DFT results

We ran HSE06 hybrid DFT on a sodium dopant on a strontium site in tetragonal SrCuO2 (1 in 8) and found that its N(E) within ~0.4 eV of EF is 0.162 states/eV per atom.